Simulation summary

According to r²SCAN, O diffusion along the (10-12)[1-210] symmetric tilt grain boundary in hcp Ti (remark: this method missed its lab check; the host has moments that may be an artifact; not relaxed in its magnetic state) has a segregation energy, E_seg, with respect to the most stable bulk site in Ti (negative for attraction) of -0.10 eV.